DFT results

r2SCAN run on rhombohedral RuPt4 (R-3m) finished: shortest Ru–Pt bond length = 2.68 Å, shortest Pt–Pt bond length = 2.76 Å